{"compound": "As2 C1 S3 Y6", "space_group": "C2/m, No. 12", "system": "lattice fixed to that of Y6CP2S3", "method": "vdW-DF-C09", "electronic DOS in a window of about ±0.4 eV centered on the Fermi energy [states/eV per atom]": 0.255}
{"compound": "B2 Ba2 Co1 O6", "space_group": "R-3m, No. 166", "method": "PBEsol", "electronic DOS in a window of about ±0.4 eV centered on the Fermi energy [states/eV per atom]": 0.337, "near-EF spin polarization [%]": -99.84, "highest spin moment of any atom [μB]": 2.574}
{"compound": "Co4 Fe1 Ni8", "space_group": "C2/m, No. 12", "method": "r2SCAN", "electronic DOS in a window of about ±0.4 eV centered on the Fermi energy [states/eV per atom]": 0.886, "near-EF spin polarization [%]": -68.14, "highest spin moment of any atom [μB]": 3.026}
{"compound": "Cu2 Ga1 Mn1 Se4", "space_group": "Fmm2, No. 42", "method": "r2SCAN", "electronic DOS in a window of about ±0.4 eV centered on the Fermi energy [states/eV per atom]": 0.351, "near-EF spin polarization [%]": 66.71, "highest spin moment of any atom [μB]": 4.027}
{"compound": "Ir1 La2 O5", "space_group": "I4/m, No. 87", "system": "under 2.5 GPa pressure", "method": "r2SCAN", "electronic DOS in a window of about ±0.4 eV centered on the Fermi energy [states/eV per atom]": 0.588}
{"compound": "Ga4NP2As", "space_group": "P3m1", "system": "P3m1 order with 20% unlike pairs", "method": "rMS-RPBEl", "electronic DOS in a window of about ±0.4 eV centered on the Fermi energy [states/eV per atom]": 0.054}
{"compound": "GeIn4STe6", "space_group": "P-3m1", "system": "-3% biaxial strain in the (0001) plane", "method": "WC", "electronic DOS in a window of about ±0.4 eV centered on the Fermi energy [states/eV per atom]": 0.336}
{"compound": "Co1 Fe1 Ni10 Pd4", "space_group": "C2/m, No. 12", "system": "uniaxially strained by +1% along [010]", "method": "optB86b-vdW", "electronic DOS in a window of about ±0.4 eV centered on the Fermi energy [states/eV per atom]": 1.306, "near-EF spin polarization [%]": -50.64, "highest spin moment of any atom [μB]": 2.686}
{"compound": "Hg1 Pb1 Te2", "space_group": "C2/m, No. 12", "method": "LDA (VWN)+SOC", "electronic DOS in a window of about ±0.4 eV centered on the Fermi energy [states/eV per atom]": 0.402}
{"compound": "C2 Si1 Ti3", "space_group": "P63/mmc, No. 194", "system": "[11-20]–[0001] shear strain: +1.5%", "method": "TASK", "electronic DOS in a window of about ±0.4 eV centered on the Fermi energy [states/eV per atom]": 0.289}
{"compound": "Zn2Al", "space_group": "Immm", "method": "PBEsol", "electronic DOS in a window of about ±0.4 eV centered on the Fermi energy [states/eV per atom]": 0.321}
{"compound": "Co2 Ge3 Si1 Zr5", "space_group": "P3m1, No. 156", "method": "r2SCAN", "electronic DOS in a window of about ±0.4 eV centered on the Fermi energy [states/eV per atom]": 0.605, "near-EF spin polarization [%]": -14.14, "highest spin moment of any atom [μB]": 1.547}
{"compound": "Ti1 Zr15", "space_group": "Pm-3m, No. 221", "method": "HSE06", "electronic DOS in a window of about ±0.4 eV centered on the Fermi energy [states/eV per atom]": 1.551}
{"compound": "As2 Cr3 O2 Sr2", "space_group": "I4/mmm, No. 139", "system": "treated as non-magnetic", "method": "vdW-DF-cx", "electronic DOS in a window of about ±0.4 eV centered on the Fermi energy [states/eV per atom]": 1.008}
{"compound": "Ge2 Hf1 Ni2 Zr1", "space_group": "Pmn21, No. 31", "method": "vdW-DF3-opt1", "remark": "doubtful: the average over energy may be far from the value at the Fermi level itself, and can even change the other way", "electronic DOS in a window of about ±0.4 eV centered on the Fermi energy [states/eV per atom]": 0.444}
{"compound": "WVO4", "space_group": "I41md", "system": "+3% uniaxial strain along [100], other dimensions held", "method": "WC", "electronic DOS in a window of about ±0.4 eV centered on the Fermi energy [states/eV per atom]": 0.413}
{"compound": "Se5 Sn5 Te1 Zn1", "space_group": "Pmm2, No. 25", "method": "LDA", "electronic DOS in a window of about ±0.4 eV centered on the Fermi energy [states/eV per atom]": 0.143}
{"compound": "Hf3 O10 V2", "space_group": "R-3m, No. 166", "method": "OFR2", "electronic DOS in a window of about ±0.4 eV centered on the Fermi energy [states/eV per atom]": 0.308, "near-EF spin polarization [%]": 99.41, "highest spin moment of any atom [μB]": 1.077}
{"compound": "Pd9AgBi2", "space_group": "P4/mmm", "system": "at 2 GPa", "method": "vdW-DF-C09", "electronic DOS in a window of about ±0.4 eV centered on the Fermi energy [states/eV per atom]": 0.646}
{"compound": "Mn5 O12 V4", "space_group": "C2/c, No. 15", "method": "PBEsol+SOC", "electronic DOS in a window of about ±0.4 eV centered on the Fermi energy [states/eV per atom]": 0.641, "highest spin moment of any atom [μB]": 4.304, "largest absolute orbital contribution to an atom's magnetic moment [μB]": 0.043}
{"compound": "Co1 Ir1 Ti2", "space_group": "R-3m, No. 166", "method": "PBEsol+SOC", "electronic DOS in a window of about ±0.4 eV centered on the Fermi energy [states/eV per atom]": 0.810, "highest spin moment of any atom [μB]": 1.143, "largest absolute orbital contribution to an atom's magnetic moment [μB]": 0.036}
{"compound": "Al1 As4 In5 P2", "space_group": "P4mm, No. 99", "method": "vdW-DF-cx", "electronic DOS in a window of about ±0.4 eV centered on the Fermi energy [states/eV per atom]": 0.459}
{"compound": "Co1 Ni3 Pt2 Si6", "space_group": "P4mm, No. 99", "method": "vdW-DF2", "electronic DOS in a window of about ±0.4 eV centered on the Fermi energy [states/eV per atom]": 0.342}
{"compound": "Nb1 O8 Ti2 V1", "space_group": "Cmm2, No. 35", "system": "lattice fixed to that of VHf2NbO8", "method": "SCAN", "electronic DOS in a window of about ±0.4 eV centered on the Fermi energy [states/eV per atom]": 0.237, "near-EF spin polarization [%]": 99.67, "highest spin moment of any atom [μB]": 1.812}